DFT results

Q: What does r2SCAN give for MnGeO4 [Pmma]?
A: The largest atomic moment is 2.42 μB, the magnetisation is 0.00 T and the lead of parallel spins over the best other order is -41 meV per magnetic atom.

Q: What does r2SCAN+U give for FeO [C2/c]?
A: The formation energy is -1.35 eV/atom.
In experiments on FeO (wüstite, Fm-3m), the formation enthalpy is -272 kJ/mol (298.15 K, actual composition about Fe0.95O).

Q: What does r2SCAN+U give for Ni2VO3(AsO4) [Cc]?
A: The largest atomic moment is 1.68 μB, the magnetisation is 0.00 T and the lead of parallel spins over the best other order is -2 meV per magnetic atom.

Q: What does r2SCAN give for AlCrO2 [R-3m]?
A: The density is 4.44 g/cm³, the energy above competing phases is 142 meV/atom, the cohesive energy is 5.62 eV/atom and the states at Fermi level is 0.03 per eV per atom.

Task: estimate the r2SCAN result for ZrTa2Ge3 [P-6m2].
Answer: formation energy -0.21 eV/atom

Q: What does r2SCAN give for W2FePd [Cmme]?
A: The formation energy is 0.06 eV/atom.

Task: estimate the r2SCAN result for CsCuGeS4 [P42/mnm].
Answer: volume 32.6 Å³/atom

Task: estimate the r2SCAN+rVV10 result for orthorhombic SiP [Cmc2_1].
Answer: magnetic moment 0.00 μB/atom

Q: What does r2SCAN give for TaSb [Pnma]?
A: The magnetic moment is 0.00 μB/atom.

Task: estimate the r2SCAN+rVV10 result for Sn2O [P4/nmm].
Answer: magnetic moment 0.00 μB/atom

Q: What does r2SCAN give for SrW2O7 [P-1] (no spin)?
A: The formation energy is -2.63 eV/atom.

Q: What does PBEsol give for the ZrTa2N2 (01-15) surface [R-3m]?
A: The work function is 3.32 eV.